GGA-PBEsol run on WMo2Ru2 (space group I4mm) finished: E_f = 0.18 eV atom⁻¹